InGaZnO<sub>4</sub> in a low-density amorphous state at 4.75 g/cm³, O atom (bonded to 3 Ga; 2.10 Å from the defect) at an O vacancy (charge +2; the missing O was bonded to 2 In and 1 Ga; nearest metals Ga at 2.0 Å, In at 2.4 Å, Zn at 2.8 Å, Ga at 2.8 Å and In at 2.8 Å)
functional: DFT (r2SCAN)
remark: such values missed their lab check; a learned potential made the glass; includes a lasting rearrangement of the glass
¹⁷O quadrupolar coupling constant C_Q: 5.85 MHz
EFG tensor asymmetry: 0.32

amorphous In-Ga oxide (In:Ga = 1:1), O atom (bonded to 3 In at 2.07 to 2.08 Å), defect-free, quenched sample 2
functional: r²SCAN with semicore states
remark: such values missed their lab check; a learned potential made the glass
¹⁷O quadrupolar coupling constant C_Q: 5.37 MHz

a-In-Ga-O (cation ratio In:Ga = 3:1), O atom (bonded to 2 In and 1 Ga; 2.95 Å from the defect) at an O vacancy (charge 0; the missing O was bonded to 2 In and 1 Ga; nearest metals Ga at 1.6 Å, In at 2.0 Å, In at 2.6 Å, In at 2.9 Å and In at 3.7 Å)
functional: HSE06 on r²SCAN geometries
remark: such values missed their lab check; a learned potential made the glass
¹⁷O quadrupolar coupling constant C_Q: 6.07 MHz

amorphous Ga-Zn oxide (Ga:Zn = 5:1), O atom (bonded to 3 Ga at 1.84 to 1.92 Å), defect-free, quenched sample 1
functional: HSE06 on r²SCAN geometries
remark: such values missed their lab check; a learned potential made the glass
¹⁷O quadrupolar coupling constant C_Q: 4.97 MHz